DFT results

Calculations on the tetragonal ScNi2P2(100) surface [I4/mmm] (3.7 Å thick film) with mTASK yield a density of states within about 0.2 eV of the Fermi level of 0.652 states/eV per atom.

Calculations on the (100) surface of CaLaZn [I4mm] (5.4 Å film) with GGA-PBEsol yield a density of states within about 0.2 eV of the Fermi level of 0.932 states/eV per atom.

With rVV10, we obtain for a sheet of TaMo2Se6 [Cm] (2 layers) a density of states within about 0.2 eV of the Fermi level of 0.470 states/eV per atom.

With GGA-PBEsol, we obtain for the Heusler NbNi2Ga(110) surface (8.4 Å thick film) a density of states within about 0.2 eV of the Fermi level of 0.770 states/eV per atom.

Calculations on orthorhombic Sc3Mn2PdGe3 [Amm2] with HSE03 (remark: not the ground state) yield a density of states within about 0.2 eV of the Fermi level of 0.296 states/eV per atom, a spin polarisation near the Fermi level of 12.36 % and a largest spin moment on one atom of 3.866 μB.

With vdW-DF2, we obtain for LaRuPdSi2 [I-4m2] a density of states within about 0.2 eV of the Fermi level of 0.573 states/eV per atom.

Calculations on the NaCl-type plutonium antimonide(001) surface (12.3 Å thick film) with HSEsol yield a density of states within about 0.2 eV of the Fermi level of 0.125 states/eV per atom, a spin polarisation near the Fermi level of 68.29 % and a largest spin moment on one atom of 4.880 μB.

Calculations on the (001) surface of Ir2NiO6 [P42/mnm] (9.2 Å film) with LDA yield a density of states within about 0.2 eV of the Fermi level of 0.810 states/eV per atom, a spin polarisation near the Fermi level of -2.25 % and a largest spin moment on one atom of 0.610 μB.

Calculations on orthorhombic LaAu2 [Imma] with r2SCAN+D3(BJ)+SOC yield a density of states within about 0.2 eV of the Fermi level of 0.734 states/eV per atom.

With r²SCAN, we obtain for the tetragonal YNiCuSi2(100) surface [I-4m2] (5.9 Å thick film) a density of states within about 0.2 eV of the Fermi level of 0.621 states/eV per atom.

With GGA-PBEsol, we obtain for the (10-11) surface of Nb2W5 [R-3m] (7.6 Å film) a density of states within about 0.2 eV of the Fermi level of 0.908 states/eV per atom.

Calculations on a 2D sheet of monoclinic HfTaNb2S8 [C2/m] (1 ML) with MS0 yield a density of states within about 0.2 eV of the Fermi level of 0.348 states/eV per atom.